Simulation summary

r2SCAN+rVV10 predicts that a Br atom (in Br2Si; bonded to Si, and to Ti of the surface; one of 2 alike) of reacted SiBr4 (split into Br2Si (on Si and Ti) and 2 × Br (on Ti)) on bare C54-TiSi2(001) (coverage 0.64 per nm²) (remark: the thin slab distorts; the surface is metastable, as it has a lower form; other products may be lower) has a bromine–silicon bond length of 2.34 Å, a d(Br–Ti_surf) of 2.84 Å and a height above the topmost non-hydrogen atom of the adsorbate-free surface of 2.8 Å.